compound  system  method  remark  thermodynamic threshold (T = 0 K) [eV]
gas-phase ion-pair formation e⁻ + nPrSH → C2H5⁺ + CH2SH⁻ + e⁻  parent molecule: 1-propanethiol  r2SCAN-D4//ωB97X-D3(BJ)  not checked against measurements  10.97
gas-phase ion-pair formation e⁻ + AuMe(C2H4) → Au(C2H4)⁺ + CH3⁻ + e⁻  -  CCSD(T)//ωB97X-D3(BJ)  not checked against measurements  10.06
the gas-phase ion-pair formation e⁻ + ZnClBr → ZnCl⁺ + Br⁻ + e⁻  -  B2GP-PLYP-D3(BJ)//ωB97X-D3(BJ)  not checked against measurements  9.49
gas-phase ion-pair formation e⁻ + NEtMe2 → CH3N(CH2)CH2CH3⁺ + H⁻ + e⁻  parent molecule: ethyldimethylamine  r2SCAN-D4//ωB97X-D3(BJ)  not checked against measurements  8.54
gas-phase dissociative electron attachment e⁻ + MoO2Cl2(NHMe2) → MoO2Cl2⁻ + HNMe2  -  PBE0-D3(BJ)//ωB97X-D3(BJ)  not checked against measurements  -1.68
gas-phase dissociative electron attachment e⁻ + HfEt(NMe2)2 → Hf(NMe2)2 + C2H5⁻  -  B2GP-PLYP-D3(BJ)//ωB97X-D3(BJ)  not checked against measurements  3.02
CoBr + Br⁺ + 2e⁻ channel in the electron ionization of gas-phase CoBr2  -  CCSD(T)//ωB97X-D3(BJ)  not checked against measurements  15.37
gas-phase dissociative electron attachment e⁻ + Ta(OEt)2 → Ta(OEt)⁻ + OEt  -  r2SCAN-D4//ωB97X-D3(BJ)  not checked against measurements; a ground state's spin is unsure; a structure keeps a stray imaginary mode  4.97
TiCl3 + H⁻ channel of DEA to gaseous TiHCl3  -  PBE0-D3(BJ)//ωB97X-D3(BJ)  not checked against measurements  1.41
gas-phase dissociative ionization e⁻ + Si(OH)(OEt) → Si(OEt) + OH⁺ + 2 e⁻  -  CCSD(T)//ωB97X-D3(BJ)  not checked against measurements  18.26
the gas-phase dissociative electron attachment e⁻ + HfCl3(NEtMe) → HfCl3⁻ + NEtMe  -  B2GP-PLYP-D3(BJ)//ωB97X-D3(BJ)  not checked against measurements  3.02
the gas-phase dissociative ionization e⁻ + Ga(SiMe3)Cl2 → GaCl2 + SiMe3⁺ + 2 e⁻  -  r2SCAN-D4//ωB97X-D3(BJ)  not checked against measurements  9.26